First-principles data

rev-vdW-DF2 predicts that TlCa2SbTe4 (Cmmm) has a net moment of 0.00 μB per atom.
r2SCAN gives the lead cadmium oxide PbCd<sub>2</sub>O<sub>4</sub> (Pbam, No. 55) a net moment of 0.00 μB per atom.
r2SCAN+rVV10 gives Al<sub>2</sub>ZnGeN<sub>4</sub> (I-42m, No. 121) a net moment of 0.00 μB per atom.
r2SCAN+rVV10 predicts that CaSnTe2 (P4/nmm) has a net moment of 0.00 μB per atom.